Simulation summary

Calculations on Sr2AlIrS5 (Pca21) with r2SCAN yield a magnetization M of 0.0 μ_B/atom.
With r²SCAN+rVV10, we obtain for triclinic Pb₃S₈Sn₂Yb (P1) a magnetization M of 0.0 μ_B/atom.